DFT results

Formula & Symmetry & System & Theory & Remark & Sharvin conductance per width GSh/W at a Fermi-level offset of -0.2 eV [G₀/nm] & Sharvin conductance per width GSh/W at a Fermi-level offset of -0.1 eV [G₀/nm] & Sharvin conductance per width GSh/W at a Fermi-level offset of +0.1 eV [G₀/nm] & Sharvin conductance per width GSh/W at a Fermi-level offset of +0.2 eV [G₀/nm] \\
\hline
ruthenium aluminide & Pm-3m & substrate-free layer, 1.81 nm thick, parallel to the (111) plane, 21 atomic layers, Al-terminated on both sides, T = 300 K, transport along [1-21] & r²SCAN & not checked against measurements & 20.8 & 20.1 & 17.9 & 15.9 \\